* MgMo2Ni2Rh (I4mm, no. 107): DFT-r2SCAN (remark: doubtful) mixing enthalpy with respect to P4/mmm MgMo2Rh3 and P4/mmm MgMo2Ni3 5.278 meV atom⁻¹